Simulation summary

DFT-PBEsol run on ordered Al₀.₅Ga₀.₅N(112̄0) slab (#156), 4.7 Å film finished: E_surf = 2.23 J/m2
CHGNet 0.3.0 (machine-learned potential) run on TiHf₂N₃(001) slab (#71), 4.7 Å film finished: E_surf = 1.45 J/m2
DFT-PBEsol run on Zr₂CN(112̄0) slab (#166), 8.2 Å film finished: E_surf = 3.18 J/m2
DFT (r2SCAN) run on xenotime YPO₄(110) slab (#141), 9.7 Å film finished: E_surf = 1.06 J/m2
r²SCAN+D4 run on CsCl-type KCl(110) slab, 13.2 Å film (remark: doubtful: it includes the strain energy of another functional's geometry) finished: E_surf = 0.28 J/m2 [measured: KCl (Fm-3m): surface energy 0.11 J/m² (298 K)]
DFT (r2SCAN) run on zinc blende CdO(110) slab, 9.0 Å film finished: E_surf = 0.91 J/m2 [measured: CdO (Fm-3m): mean surface energy 0.5 J/m² (rough surface enthalpy from heat of dissolution of powder, heat of solution calorimetry)]
RPBE run on fcc Co(001) slab, 8.7 Å film (remark: doubtful: it includes the strain energy of another functional's geometry) finished: E_surf = 3.00 J/m2 [measured: Co (Fm-3m): mean surface energy 2.282 J/m² (high temperature, near melting point)]
DFT-PBE run on tetragonal SiS₂(110) slab, 6.0 Å film finished: E_surf = 0.56 J/m2
PET-MAD-S 1.6 (machine-learned potential) run on zinc-blende AlP (F-43m), (110) surface, 15.6 Å film finished: E_surf = 0.98 J/m2
DFT-PBE run on ZrGeSi(001) slab (#15), 11.3 Å film (remark: doubtful: it includes the strain energy of another functional's geometry) finished: E_surf = 1.50 J/m2
DFT (LDA) run on AlBAsSb (R3m), (11-20) surface, 7.8 Å film (remark: doubtful: it includes the strain energy of another functional's geometry) finished: E_surf = 0.38 J/m2
DFT-PBE run on Sn₂ZnPt(101̄0) slab (#164), 15.2 Å film finished: E_surf = 0.63 J/m2
DFT (r2SCAN) run on orthorhombic Ca₂Ge(010) slab, 4.8 Å film finished: E_surf = 0.64 J/m2
SevenNet-l3i5 (machine-learned potential) run on MoRu (P-6m2), (11-20) surface, 6.9 Å film finished: E_surf = 2.64 J/m2
SevenNet-l3i5 (machine-learned potential) run on ZnGeN₂(112̄0) slab (#156), 6.4 Å film finished: E_surf = 1.06 J/m2
PET-OMat-S (machine-learned potential) run on TiGeSi(110) slab (#22), 8.5 Å film finished: E_surf = 1.80 J/m2
DFT (r2SCAN) run on MoNaO₂(112̄0) slab (#166), 8.5 Å film (remark: doubtful: it includes the strain energy of another functional's geometry) finished: E_surf = 1.22 J/m2
optB88-vdW run on NbP(100) slab (#109), 8.4 Å film (remark: doubtful: it includes the strain energy of another functional's geometry) finished: E_surf = 2.84 J/m2
DFT (LDA) run on Zr3TiN2 (Amm2), (010) surface, 11.5 Å film (remark: doubtful: it includes the strain energy of another functional's geometry) finished: E_surf = 2.50 J/m2
DFT-PBEsol run on In₂BAs₃(112̄0) slab (#156), 8.1 Å film (remark: doubtful: it includes the strain energy of another functional's geometry) finished: E_surf = 0.24 J/m2
MACE-MPA-0 (machine-learned potential) run on NbTiGe₂(010) slab (#65), 4.7 Å film finished: E_surf = 0.99 J/m2
DFT-PBEsol run on CuAl₂(101̄0) slab (#164), 5.0 Å film (remark: doubtful: it includes the strain energy of another functional's geometry) finished: E_surf = 1.34 J/m2
DFT-PBEsol run on AlIn₂As₃(010) slab (#44), 6.3 Å film finished: E_surf = 0.63 J/m2
DFT (r2SCAN) run on MoNiSi (F-43m), (110) surface, 4.0 Å film (remark: doubtful: it includes the strain energy of another functional's geometry) finished: E_surf = 1.99 J/m2
r²SCAN+D3(BJ)+SOC run on ε-SnAg₃(100) slab (#59), 4.9 Å film (remark: doubtful: it includes the strain energy of another functional's geometry) finished: E_surf = 1.00 J/m2
DFT-PBEsol run on WNbGe₂Si₂(100) slab (#12), 4.1 Å film finished: E_surf = 1.90 J/m2
DFT (LDA) run on SiO₂(110) slab (#82), 6.3 Å film (remark: doubtful: it includes the strain energy of another functional's geometry) finished: E_surf = 1.81 J/m2 [measured: SiO2 (amorphous): mean surface energy 0.26 J/m² (296 K, total surface energy, anhydrous, heat of solution)]
DFT (r2SCAN) run on B20 CrSi(001) slab, 4.5 Å film (remark: doubtful: it includes the strain energy of another functional's geometry) finished: E_surf = 1.86 J/m2
PET-OMAD-S (machine-learned potential) run on Al₂In₃NAs₄(010) slab (#160), 4.0 Å film finished: E_surf = 0.46 J/m2
DFT-PBEsol run on ZnSe(110) slab, 8.0 Å film finished: E_surf = 0.41 J/m2 [measured: surface energy 0.6 J/m² ((110) face, fracture energy, fracture experiments)]
DFT-PBE run on Al₂Ga₂PdGe(112̄0) slab (#160), 6.4 Å film (remark: doubtful: it includes the strain energy of another functional's geometry) finished: E_surf = 0.75 J/m2
DFT-PBE run on Mg2Pb (Fm-3m), (111) surface, 12.0 Å film finished: E_surf = 0.39 J/m2